First-principles data

crystal, symmetry, method, formation energy per atom [eV atom⁻¹]
Dy4Ni13C4, Cmmm, DFT-r2SCAN, -0.36
Mn5Co4Ru, P4/mmm, DFT-r2SCAN, -0.12
C18H10N2S2, Pmn21, r2SCAN+rVV10, 0.08
MnCuZnGa, F-43m, DFT-r2SCAN, -0.10